Simulation summary

ferroelectric Pca2_1 ZrO$_{2}$(001) film sandwiched between C-terminated TaC(111) electrodes under short-circuit conditions, 8 cation layers thick, TaC (NaCl structure) strained to the film's in-plane lattice, single-domain state, abrupt interfaces, polarization zero at cubic fluorite | TASK on r²SCAN+rVV10 geometries (remark: the same calculation in r2SCAN+rVV10 missed its lab check; an electrode reconstructed; includes any change in the interface's bonding) | electron barrier change ΔΦ$_{n}$ upon polarization switching (away from the electrode minus toward it): -0.03 eV
InGaZnO4 in P2/m, W on In's site next to a vacancy of Zn, Ga and Zn ordered in rows, charge +2, spin 1/2, on the In site with 6 O at a mean 2.19 Å, about C1 symmetry, nucleus: O with 2 Ga at 1.86 to 2.18 Å and 2 Zn at 2.01 to 2.02 Å, 2.55 Å from the atom with the most spin | r²SCAN on HSE06 geometries (remark: not fully relaxed) | ¹⁷O quadrupole coupling constant: -2.67 MHz | site spin magnetisation (Voronoi-cell integration): 0.102 electrons
monoclinic HfO$_{2}$, N dopant on an O site (N$_{O}$), O site with 3 Hf ligands, mean bond length 2.08 Å, net spin moment 0 μB when the charge is +3 and 1 μB when it is +2, metastable geometry at charge +2 | HSE06 + one-dimensional multiphonon theory (remark: one charge is never the lowest (negative U); a lower electronic state was found; the carrier changes its orbital on the way; one vibration describes it poorly; from an extrapolated curve; near or past the s-wave limit, so it only shows fast capture; such values missed their lab check badly, and real capture can be far faster) | direct non-radiative multiphonon capture cross-section for electrons at 300 K, defect initially in charge state +3: 7.3e-13 cm² | direct non-radiative multiphonon capture cross-section for electrons at 150 K, defect initially in charge state +3: 1.6e-12 cm² | direct non-radiative multiphonon capture cross-section for electrons at 450 K, defect initially in charge state +3: 4.3e-13 cm² | direct multiphonon electron capture coefficient at 300 K for the defect in charge state +3: 6.8e-06 cm³/s | local Arrhenius activation energy of the electron-capture cross-section σ$_{n}$ at about 300 K, trap charge +3 before capture: -0.03 eV
gas-phase dissociative electron attachment e⁻ + SnCl2(NHMe2) → SnCl(NHMe2)⁻ (as loosely held pieces) + Cl | PBE0-D3(BJ)//ωB97X-D3(BJ) (remark: not checked against measurements) | thermodynamic threshold (T = 0 K): 3.39 eV
RuAl in Pm-3m, randomly placed Al atoms on Ru sites, 6.1 per 100 lattice sites, or 12% of the Ru sites | PBEsol | electronic density of states at the Fermi energy, N(E$_{F}$): 0.55 states/(eV atom)
gas-phase silylation reaction Co(CH$_{2}$CHCH$_{2}$)(CO)$_{3}$ + SiH$_{4}$ → Co(SiH$_{3}$)(CO)$_{3}$ + CH$_{3}$CHCH$_{2}$ | ωB97M-V//ωB97X-D3(BJ) (remark: not checked against measurements) | ΔH$_{rxn}$ at 298 K: 33.8 kJ mol⁻¹ | Gibbs free energy of reaction at 100 °C and 1 bar: 12.4 kJ mol⁻¹ | Gibbs free energy of reaction at 200 °C and 1 bar: 6.9 kJ mol⁻¹ | Gibbs free energy of reaction at 300 °C and 1 bar: 1.5 kJ mol⁻¹ | Gibbs free energy of reaction at 400 °C and 1 bar: -3.8 kJ mol⁻¹
reactant complex of the gas-phase ligand exchange ZnCl2 + SiH3N(CH3)2 → Zn(N(CH3)2)Cl + SiH3Cl, calculated as a singlet | PBE0-D3(BJ)//ωB97X-D3(BJ) (remark: not checked against measurements) | relative enthalpy at 298 K (vs. separated reactants): -88.5 kJ mol⁻¹
splitting of the SiH(OH)-Si bond by HF at a (100)-type edge atom of a water-solvated ten-atom silicon cage with dangling bonds saturated by hydrogen, extra explicit waters: 3, etchant: 1 M, mechanism: associative | r²SCAN-D4/SMD//B3LYP-D4 (remark: this method missed its lab check; the change with temperature is unreliable) | common logarithm of the transition-state theory (TST) rate per bond per second in 1 molar etchant at 80 °C: 1.2
TiN in Fm-3m, (5 -1 1) surface, unreconstructed, vicinal to (100), lowest-energy edge termination in PBEsol at midway chemical potentials, whose least coordinated atom is N with 3 neighbours, with 0.5 more N atoms per period than the crystal and its terraces would have | PBEsol (remark: not checked against measurements) | surface energy per unit area (chemical potentials midway between the pure elements' limits): 2.23 J/m2
HfF4 adsorbed on hydroxylated α-Al2O3(0001), with 15.3 bridging OH per nm², coverage 0.73 per nm², intact | HSE06-D3//r²SCAN+rVV10 (remark: not checked against measurements) | adsorption energy, defined as E(adsorbate/surface) − E(surface) − E(free adsorbate): -2.49 eV
a single Ti adatom on bare wurtzite ZnO(10-10), including any reaction with the surface | rev-vdW-DF2 (remark: the same calculation in r2SCAN+rVV10 missed its lab check; it reacts with the surface, and a lower structure may well be missing) | adatom adsorption energy vs. free atom, sign chosen so that positive means bound: 7.70 eV
bare β-Si3N4(0001), band of the Si-N stretch of N bonded to Hf and two Si (mixed with the Hf-N stretch of N bonded to Hf and two Si; skeletal bend at Si bonded to four N; one mode per cell) at the reacting site after the step Hf(NEtMe)4 → Hf(NEtMe)3* + NEtMe*, 1.5 nm² cell | PBEsol (remark: the product may have lower forms) | mean length of the bonds involved in the stretch: 1.779 Å
Zr in P6$_{3}$/mmc, #194, Ag diffusion by exchange with a vacancy, occupying the Zr lattice site, associated with a missing Zr atom | RPBE on r²SCAN geometries (remark: not checked against measurements) | barrier to migration parallel to the (001) plane: 0.73 eV | upper-bound activation energy for migration in three dimensions: 0.83 eV | maximum saddle-point energy of the dopant-moving jumps, with the lowest dopant–vacancy pair as zero: 0.73 eV | E$_{b}$(solute–vacancy), with E$_{b}$ > 0 for attraction: 0.09 eV
gas-phase dissociative electron attachment e⁻ + CHF2CF2CH2F → CH2FCF2⁻ (as loosely held pieces) + CHF2, parent molecule: 1,1,2,2,3-pentafluoropropane | CCSD(T)//ωB97X-D3(BJ) (remark: not checked against measurements) | thermodynamic threshold (T = 0 K): 1.75 eV
fluorine ingress at the (110) face of molybdenum, the most weakly bound atom of an adsorbed layer of 5.3 F atoms/nm² (3 per cell), with the others left on the surface, from its most stable site on the surface to that 2.15 to 4.3 Å deep | BEEF-vdW on rescaled rev-vdW-DF2 geometries (remark: not checked against measurements; the saddle leads to a state with another adatom moved) | overall activation barrier E$_{a}$ (not ZPE-corrected): 5.89 eV
Si in Fd$\bar{3}$m, #227, Te substituting for Si at the Lomer dislocation, Burgers vector 1/2⟨110⟩, line along ⟨110⟩, glide plane (001), core structure: 5/7 ring, one defect per 15.4 Å of line | dielectric-dependent r²SCAN hybrid on r²SCAN geometries (remark: the same calculation in r2SCAN missed its lab check; the crystal between the cell's cores is strongly sheared) | segregation energy from the bulk (charge state +2) to the dislocation core (charge state +1), Fermi level at mid-gap, sign chosen so that positive means attraction: 1.04 eV
Si$_{2}$Ti in Fddd, #70, S interstitial defect (S$_{i}$), energetically most favorable site, S dislodges Si and takes its place, 5 Ti and 4 Si around S, host Si moved off regular sites | r2SCAN (remark: rough, from a coarse k-mesh) | relaxation volume ΔV$_{rel}$: 17.0 Å^3
Ca–Cu pair (neutral atoms, isolated), vs. E$_{cm}$, classical scattering on the repulsive part of V(r), lowest state found | scalar-relativistic PBE0 (remark: not checked against measurements) | transport cross section at 100 eV: 3.20 Å² | transport cross section at 300 eV: 1.90 Å² | transport cross section at 1000 eV: 1.01 Å² | transport cross section at 3000 eV: 0.506 Å²
I⁺ + Cr + 2e⁻ channel in the electron ionization of gas-phase CrI | r²SCAN-D4//ωB97X-D3(BJ) (remark: not checked against measurements; includes a large, rough spin-orbit shift) | thermodynamic threshold (T = 0 K): 12.98 eV
gas-phase reaction e + Ta(SH)$_{3}$ → SH⁺ + Ta(SH)$_{2}$ + 2e | B2GP-PLYP-D3(BJ)//ωB97X-D3(BJ) (remark: not checked against measurements; a ground state's spin is unsure; spin-contaminated; the neutral has a lower form) | thermodynamic threshold (T = 0 K): 14.30 eV
SiOCH, modeled as methylated amorphous SiO$_{2}$ with 2.8 Si-CH$_{3}$ and 1.4 OH per nm², reaction O-[C3H9Si]* + SiH2I2 → O-SiH2I* + [C3H9Si]I at a full inhibitor layer of (dimethylamino)trimethylsilane (bound by SiMe3(NMe2) + H* → SiC3H9* + C2H7N; 0.7 per nm²), simulation cell cross-section 1.45 nm² | r²SCAN+rVV10 (remark: one patch of a glass that a learned potential made; the slab may have a lower form) | shorter of the two Si-I distances involved in the reaction at the transition state: 2.52 Å | max of the two reacting Si-I distances at the TS: 2.85 Å | shorter of the two Si-O distances involved in the reaction at the transition state: 1.91 Å | max of the two reacting Si-O distances at the TS: 2.23 Å
cubic O$_{3}$Sc$_{2}$, missing Sc atom (V$_{Sc}$), most favourable atomic arrangement for each defect charge | r2SCAN (remark: not checked against measurements) | relaxation volume (charge state -3, electron reservoir at the VBM): 9.7 Å^3 | defect relaxation volume in charge state -3 at E$_{F}$ = E$_{CBM}$: 5.8 Å^3 | dΔE_f/dε for (001) in-plane biaxial strain (positive in tension), q = -3, ε$_{F}$ = 0 at the VBM: -122 meV/% | strain derivative of the defect formation energy for uniaxial stress along [110] (tensile strain positive), charge state -3, E$_{F}$ at the VBM, minimum over defect orientations: -80 meV/% | strain coefficient of the formation energy (tension positive) for uniaxial loading along [110] with free lateral relaxation, most positive over orientations, charge -3, Fermi level at E$_{V}$: -13 meV/%
decomposition of SiHF$_{3}$* into SiF$_{3}$* and H* over the Mo/Si-terminated (110) facet of MoSi$_{2}$ in its tetragonal phase | optB88-vdW//rev-vdW-DF2 (remark: not checked against measurements) | ΔE$_{rxn}$ (species adsorbed separately): -0.17 eV
e + Cu(PH$_{3}$) → PH$_{3}$+ + Cu- + e (ion-pair production, gas phase) | PBE0-D3(BJ)//ωB97X-D3(BJ) (remark: not checked against measurements) | thermodynamic threshold (T = 0 K): 9.12 eV